Calculated properties

| Crystal | Space group | Case | Theory | Remark | Nearest-neighbor Pd-Te distance (charge state +1) [Å] | Pd displacement from the ideal lattice site, charge state +1 [Å] | Nearest-neighbor Pd-Te distance (charge state 0) [Å] | Pd displacement from the ideal lattice site, charge state 0 [Å] |
|---|---|---|---|---|---|---|---|---|
| Mg3CdTe4 | P-43m | Pd on Mg's site, an ordered alloy | r²SCAN+rVV10 | this charge state isn't settled | 2.67 | 0.01 | 2.68 | 0.16 |